DFT results

- monoclinic TaOBr2Cl (No. 12): r2SCAN+rVV10 vibrational free energy (50 K) 36 meV/atom, vibrational free energy (100 K) 31 meV/atom, vibrational free energy (200 K) 9 meV/atom, vibrational free energy (298 K) -22 meV/atom, vibrational free energy (600 K) -161 meV/atom, vibrational free energy (1000 K) -403 meV/atom
- monoclinic Co(SO4)2 (No. 12): r2SCAN+U+rVV10 vibrational free energy (50 K) 96 meV/atom, vibrational free energy (100 K) 94 meV/atom, vibrational free energy (200 K) 86 meV/atom, vibrational free energy (298 K) 73 meV/atom, vibrational free energy (600 K) 1 meV/atom, vibrational free energy (1000 K) -145 meV/atom
- CaZr4(PO4)6 (R-3): DFT-r2SCAN vibrational free energy (50 K) 90 meV/atom, vibrational free energy (100 K) 89 meV/atom, vibrational free energy (200 K) 80 meV/atom, vibrational free energy (298 K) 65 meV/atom, vibrational free energy (600 K) -11 meV/atom, vibrational free energy (1000 K) -164 meV/atom
- SrZr(BO3)2 (R-3): DFT-r2SCAN vibrational free energy (50 K) 94 meV/atom, vibrational free energy (100 K) 92 meV/atom, vibrational free energy (200 K) 84 meV/atom, vibrational free energy (298 K) 69 meV/atom, vibrational free energy (600 K) -8 meV/atom, vibrational free energy (1000 K) -160 meV/atom
- monoclinic Sr2Mn(OH)6 (No. 14): r2SCAN+U vibrational free energy (50 K) 153 meV/atom, vibrational free energy (100 K) 151 meV/atom, vibrational free energy (200 K) 143 meV/atom, vibrational free energy (298 K) 128 meV/atom, vibrational free energy (600 K) 51 meV/atom, vibrational free energy (1000 K) -97 meV/atom
- rhombohedral CsHoS2 (No. 166): r2SCAN+rVV10 vibrational free energy (50 K) 28 meV/atom, vibrational free energy (100 K) 22 meV/atom, vibrational free energy (200 K) 0.0 meV/atom, vibrational free energy (298 K) -34 meV/atom, vibrational free energy (600 K) -180 meV/atom, vibrational free energy (1000 K) -433 meV/atom
- trigonal CaRhRuO6 (No. 163): DFT-r2SCAN vibrational free energy (50 K) 65 meV/atom, vibrational free energy (100 K) 64 meV/atom, vibrational free energy (200 K) 55 meV/atom, vibrational free energy (298 K) 38 meV/atom, vibrational free energy (600 K) -48 meV/atom, vibrational free energy (1000 K) -218 meV/atom
- orthorhombic CaAu2 (No. 74): DFT-r2SCAN vibrational free energy (50 K) 16 meV/atom, vibrational free energy (100 K) 8 meV/atom, vibrational free energy (200 K) -24 meV/atom, vibrational free energy (298 K) -68 meV/atom, vibrational free energy (600 K) -247 meV/atom, vibrational free energy (1000 K) -545 meV/atom